{"formula": "Ti-Zn compound TiZn", "sg": "#123", "case": "(1 0 1) face, d_slab = 9.0 Å", "xc": "HSE06 hybrid DFT", "computed E_gap [eV]": 0.0}